orthorhombic CoPt2AgAl4 in Pmmm, No. 47 was studied in DFT-LDA, where its density of states within about 0.2 eV of the Fermi level equals 0.471 states/eV per atom, its spin polarisation near the Fermi level equals -11.61 % and its largest spin moment on one atom equals 0.368 μB.
Ca3ZnO in Pm-3m (+1% biaxial strain in the (110) plane) was studied in DFT-LDA, where its density of states within about 0.2 eV of the Fermi level equals 0.737 states/eV per atom, its energy relative to the unstrained cell equals 1.348 meV/atom and its mean in-plane stress, positive in tension equals 1.128 GPa.
Within GGA-PBEsol, tetragonal BaMgAg2Al in I-4m2, No. 119 (-0.5% uniaxial strain along [110]) is found to have a density of states within about 0.2 eV of the Fermi level of 0.564 states/eV per atom, an energy relative to the unstrained cell of 0.047 meV/atom and a uniaxial stress, positive in tension of -0.175 GPa.
tetragonal Ti2WP2 in P4/mbm, No. 127 (on the lattice of Ti2WB2) was studied in GGA-PBEsol, where its density of states within about 0.2 eV of the Fermi level equals 0.539 states/eV per atom, its shear modulus (Hill average) equals 213.1 GPa, its Young's modulus (Hill average) equals 551.1 GPa, its elastic constant C11 equals 763.9 GPa, its elastic constant C12 equals 328.3 GPa and its elastic constant C13 equals 327.1 GPa.
Within GGA-PBEsol, tetragonal Nb5Te4 in I4/m, No. 87 (+1% uniaxial strain along [001]) is found to have a density of states within about 0.2 eV of the Fermi level of 0.596 states/eV per atom and a uniaxial stress, positive in tension of 1.095 GPa.
trigonal Sb2Ga2SSe5 in P-3m1, No. 164 (+1% uniaxial strain along [11-20], other dimensions held) was studied in vdW-DF-cx, where its density of states within about 0.2 eV of the Fermi level equals 0.168 states/eV per atom.
orthorhombic PtSn4 in Ccce, No. 68 was studied in LAK, where its density of states within about 0.2 eV of the Fermi level equals 0.256 states/eV per atom.
As measured, CoPt (CuAuI type, P4/mmm) has an ordered moment of 1.6 μB (for Co, ordered). Within PBEsol+SOC, tetragonal CoPt in P4/nmm, No. 129 is found to have a density of states within about 0.2 eV of the Fermi level of 1.016 states/eV per atom, a largest spin moment on one atom of 1.779 μB and a largest orbital moment on one atom, in size of 0.055 μB.
cubic vanadium monosulfide (VS) in Fm-3m, No. 225 was studied in optPBE-vdW (remark: not the ground state), where its density of states within about 0.2 eV of the Fermi level equals 1.642 states/eV per atom, its mean Fermi velocity equals 1.395 10⁵ m/s, its spin polarisation near the Fermi level equals 87.76 % and its largest spin moment on one atom equals 2.504 μB.
Within SCAN, V6C3B in R3 is found to have a density of states within about 0.2 eV of the Fermi level of 0.524 states/eV per atom.
tetragonal RuPd8 in I4/mmm, No. 139 was studied in r²SCAN (remark: doubtful: two programs disagree under PBEsol), where its density of states within about 0.2 eV of the Fermi level equals 0.859 states/eV per atom.
cubic Nb3In in Pm-3n, No. 223 (+0.75% uniaxial strain along [110]) was studied in r²SCAN, where its density of states within about 0.2 eV of the Fermi level equals 1.444 states/eV per atom, its energy relative to the unstrained cell equals -0.265 meV/atom and its uniaxial stress, positive in tension equals -0.762 GPa.
Within HSE06+D3(BJ), A7 phosphorus (-3% biaxial strain in the (0001) plane, other dimensions held) is found to have a density of states within about 0.2 eV of the Fermi level of 0.161 states/eV per atom and a mean Fermi velocity of 8.094 10⁵ m/s.
tetragonal Ca2HfNbSe6 in P4/mmm, No. 123 (on the lattice of Sr2HfNbSe6) was studied in HSE, where its density of states within about 0.2 eV of the Fermi level equals 0.203 states/eV per atom.
Within WC, hexagonal Zr3N in P6322, No. 182 (on the lattice of Ti3N) is found to have a density of states within about 0.2 eV of the Fermi level of 1.005 states/eV per atom.
tetragonal AuCu2Mg in I-4m2, No. 119 was studied in DFT-LDA, where its density of states within about 0.2 eV of the Fermi level equals 0.302 states/eV per atom and its mean Fermi velocity equals 10.83 10⁵ m/s.